Calculated properties

When the initial uptake of MoO2Cl2 after the inhibitor (dimethylamino)trimethylsilane (100 Pa; a full layer wherever it stays) on clean (110) surface of molybdenum in comparison with amorphous TiO2 bearing 4.1 OH per square nanometer (gas-phase precursor at a pressure of 10 Pa) is calculated with transition-state theory on rev-vdW-DF2//r2SCAN+rVV10 (no better than guessing on published processes) (remark: this method missed its lab check on sticking probabilities; first steps on ideal surfaces, not a film's selectivity; one patch of a glass that a learned potential made; this approach missed its lab check on selectivity; uptake on Mo(110) may be too high; uptake on TiO2 may be too low), the log10[uptake rate on Mo(110) / uptake rate on TiO2] at 250 °C is 15.0.